Simulation summary

* HfZr$_{2}$C$_{2}$ (space group C2/c, no. 15): r²SCAN, Reuss's bound at 300 K r2SCAN-calculated K$_{Reuss}$ at 300 K 164.5 GPa
* Pd$_{3}$Cu$_{13}$ (space group P4/mmm, no. 123): r²SCAN, Reuss's bound at 300 K r2SCAN-calculated K$_{Reuss}$ at 300 K 156.6 GPa
* La2Ga2Pb3 (space group C2/m): r²SCAN, Reuss's bound at 300 K r2SCAN-calculated K$_{Reuss}$ at 300 K 46.3 GPa
* ZnMnSnO$_{4}$ (space group P4$_{1}$22, no. 91): r²SCAN, Reuss's bound at 300 K r2SCAN-calculated K$_{Reuss}$ at 300 K 148.8 GPa
* La$_{6}$FeSn$_{2}$ (space group Fm$\bar{3}$m, no. 225): r²SCAN, Reuss's bound at 300 K r2SCAN-calculated K$_{Reuss}$ at 300 K 38.8 GPa
* PtZn$_{3}$ (space group I4/mmm, no. 139): r²SCAN, Reuss's bound at 300 K r2SCAN-calculated K$_{Reuss}$ at 300 K 141.0 GPa
* Pd2Si (space group P-62m): r²SCAN, Reuss's bound at 300 K r2SCAN-calculated K$_{Reuss}$ at 300 K 176.3 GPa
* Zr$_{4}$InC$_{2}$ (space group Cmcm, no. 63): r²SCAN, Reuss's bound at 300 K r2SCAN-calculated K$_{Reuss}$ at 300 K 145.6 GPa